r²SCAN predicts that a substitutional carbon impurity at the yttrium site ($\mathrm{C_{Y}}$) in cubic Y$_{2}$O$_{3}$ (24d Wyckoff site with 6 oxygen neighbors, average site–O distance 2.28 Å) has a d$_{NN}$(C–O) at q = -3 of 1.49 Å and a C off-site displacement, q = -3 of 2.24 Å.
RPBE predicts that a single W atom adsorbed on the Ru(0001) surface at 1/4 ML Cl coverage (remark: the same calculation in r2SCAN+rVV10 missed its lab check on metal adatoms; the adatom is metastable, as it's lower once it enters or rearranges the surface; the added element's arrangement is assumed) has an adatom adsorption energy E$_{ads}$ (gas-phase atom as zero, negative if bound) of -5.151 eV.
r²SCAN ΔSCF predicts that a complex of substitutional zinc and substitutional tin ($\mathrm{Zn_{Si}}$–$\mathrm{Sn_{Si}}$) in c-Si (charge -2, atom: Zn with 3 Si at 2.31 to 2.32 Å and 1 Sn at 2.52 Å, part of the defect) (remark: such values missed their lab check, which had only other elements; one k-point can split like atoms by about 0.3 eV) has a Zn 2p core-level shift with respect to Zn_Si in the -2 charge state of 0.04 eV, an initial-state contribution to the Zn 2p core-level shift relative to substitutional Zn on the Si site in charge state -2 of 0.03 eV and a core-hole screening contribution to the Zn 2p binding-energy shift with respect to substitutional Zn_Si with charge -2 of 0.01 eV.
r²SCAN+rVV10 predicts that the band of the rock of CH3 bonded to N (the highest in wavenumber of 3 such; 3 modes per cell) at the reacting site after the step N-H* + Hf(NMe2)4 → N-Hf(NMe2)3* + HNMe2 on β-Si$_{3}$N$_{4}$(0001) covered with NH$_{2}$ (6.0 nm⁻²) and NH (6.0 nm⁻²) (A$_{cell}$ = 1.5 nm²) (remark: the product may have lower forms) has a band composition (share of the assigned motion) of 70 %.
rev-vdW-DF2 predicts that BuPO3H2 adsorbed on W(110), with half a layer of O in threefold hollows (2×1) (coverage 0.59 per nm², intact) has a minimum O-W distance between adsorbate O and surface W of 2.18 Å.
r²SCAN + T-matrix and Boltzmann transport gives P on Al's site in AlSb in F-43m (neutral) (remark: this method missed its lab check) a defect density required to reduce the lattice thermal conductivity by 10% at 300 K of 2.3e+18 cm^-3 and a defect density required to reduce the lattice thermal conductivity by 50% at 300 K of 3.4e+19 cm^-3.
r²SCAN+rVV10 gives single-layer SnSe with the SnS-type structure (at +2% strain along the armchair axis with the other axis held, uniform polarization reversal at fixed lattice, s is the path length over all atoms) (remark: not checked against measurements) an E(s = 0.12 Å) − E$_{initial}$ of 15.8 meV per 4-atom cell, an E(s = 0.26 Å) − E$_{initial}$ of 66.1 meV per 4-atom cell, an E(s = 0.43 Å) − E$_{initial}$ of 97.8 meV per 4-atom cell, an E(s = 0.57 Å) − E$_{initial}$ of 87.6 meV per 4-atom cell and an E(s = 0.69 Å) − E$_{initial}$ of 80.8 meV per 4-atom cell.
PBEsol on r²SCAN geometries gives substitutional W on the Ta site in amorphous Cu$_{50}$Ta$_{50}$ (site-averaged) (remark: not checked against measurements; a learned potential made the glass; some hops don't start from their lowest state; only 2 sites gave a value; sites were chosen for an easy hop of the host's atom) a solute–vacancy binding energy for an adjacent Ta vacancy (positive = attraction) of -0.37 eV and a barrier to jump into a neighbouring Ta vacancy of 0.72 eV.
HSE06 on r²SCAN geometries gives an In atom (with a share of the trapped electrons; neighbours O at 2.19, 2.19, 2.20 and 2.37 Å; nearest metal In at 2.85 Å; 2.05 Å from the defect) at an O vacancy (charge 0; the missing O was bonded to 4 In; nearest metals In at 1.9 Å, In at 2.0 Å, In at 2.6 Å, In at 2.6 Å and In at 3.6 Å) in amorphous In-Ga-Zn oxide (In:Ga:Zn = 3:1:1) (remark: such values missed their lab check, which had only other elements; a learned potential made the glass) a ¹¹⁵In NQCC (C_Q) of -285 MHz and an electric-field-gradient (EFG) asymmetry η of 0.58.
HSE06 on r²SCAN geometries gives an O atom (bonded to 2 Ga and 1 Zn; 3.34 Å from the defect) at interstitial H (charge -1; as a hydroxyl; nearest metals Ga at 2.4 Å, Zn at 2.7 Å, In at 2.7 Å, In at 2.9 Å and Ga at 2.9 Å) in underdense amorphous InGaZnO$_{4}$ of density 4.75 g/cm³ (remark: such values missed their lab check; a learned potential made the glass; it may ionize in a larger cell; metals trap two of the electrons, and in HSE06 such forms are almost never as stable as charge +1) a ¹⁷O quadrupole coupling C_Q (eQV_zz/h) of 5.11 MHz.
transition-state theory on rev-vdW-DF2//r²SCAN+rVV10 (no better than guessing on published processes) predicts that the initial uptake of (ethylcyclopentadienyl)(pyrrolyl)ruthenium after the inhibitor bis(dimethylamino)dimethylsilane (100 Pa; a full layer wherever it stays) on clean Cu(111) vs. SiOCH modelled as methylated a-SiO$_{2}$ with 2.8 Si-CH$_{3}$/nm² and 1.4 OH/nm² (under 10 Pa of precursor) (remark: this method missed its lab check on sticking probabilities; first steps on ideal surfaces, not a film's selectivity; one patch of a glass that a learned potential made; the limits are for a further step that takes 1 s or no time; the slab may have a lower form; this approach missed its lab check on selectivity; uptake on Cu(111) may be too high; uptake on SiOCH is rough) has a lower limit of log10 of the uptake-rate ratio Cu(111)/SiOCH at 150 °C of 8.0, a lower limit of log10 of the uptake-rate ratio Cu(111)/SiOCH at 250 °C of 5.7, a lower limit of log10 of the uptake-rate ratio Cu(111)/SiOCH at 350 °C of 4.5, an upper bound of log_10(r_Cu(111)/r_SiOCH), r = uptake rate, at 150 °C of 17.1, an upper bound of log_10(r_Cu(111)/r_SiOCH), r = uptake rate, at 250 °C of 8.2 and an upper bound of log_10(r_Cu(111)/r_SiOCH), r = uptake rate, at 350 °C of 6.5.
r²SCAN+rVV10 gives the reaction benzotriazole → C6H4N3* + H* (by C-H scission) on clean Cu(111) (slab cell with a surface area of 0.88 nm²) (remark: this method missed its lab check on barriers) an activation energy from the adsorbed state of 1.14 eV and a transition-state energy referenced to the reactants at infinite separation of 0.03 eV.
RPBE on rescaled r²SCAN geometries predicts that a freestanding [100]-oriented nanowire, 1.25 nm in diameter, of tetragonal NbAs in I4$_{1}$md (wire stoichiometry Nb$_{12}$As$_{12}$, 24 atoms in the 1D unit cell) (remark: partly reconstructed from the ideal cut; functionals differ widely on its moments; its moments gain little, and may vanish with more k-points) has a g(E$_{F}$), electronic density of states per atom at the Fermi level of 0.746 states/(eV atom).
HSE06 on r²SCAN+rVV10 geometries predicts that wurtzite-structure AlN containing 4.17 at.% zinc and 4.17 at.% zirconium relative to total cations (zero pressure, single Al$_{44}$Zn$_{2}$Zr$_{2}$N$_{48}$ SQS realization, uniform (no nucleation or domain walls) switching through the layered hexagonal structure) (remark: not checked against measurements) has a ΔE$_{sw}$ (switching barrier) of 205.0 meV per formula unit.
r²SCAN+rVV10 predicts that the reaction Zn (adatom) + Al (top layer) → Zn (top layer) + Al (adatom) (an adatom's exchange into the top layer) on clean (11-20) face of AlN (lateral cell area of 1.07 nm²) (remark: not checked against measurements) has an E$_{rxn}$ of 2.49 eV and a ΔE to the best-site product found of 1.93 eV.
HSE06 (partly with r²SCAN force constants) + T-matrix and Boltzmann transport gives V_P in zincblende GaP (defects of charge +3, ignoring scattering from mobile carriers) (remark: the same calculation in r2SCAN missed its lab check on dopants that give free carriers; the defect's scattering is probably a little low; a lower structure may have been missed; this charge state may not be the stable one) a κ$_{L}$ at 300 K with 1 × 10¹⁷ defects/cm³ of 113 W/(m K), a κ$_{L}$ at 300 K with 1 × 10¹⁸ defects/cm³ of 103 W/(m K), a lattice thermal conductivity at 300 K for a defect concentration of 1 × 10¹⁹ cm⁻³ of 66.4 W/(m K), a k$_{ph}$ (300 K, defect conc. 1e20 cm⁻³) of 28.8 W/(m K) and a lattice thermal conductivity κ$_{L}$ (300 K, 1e21 defects/cm³) of 10.1 W/(m K).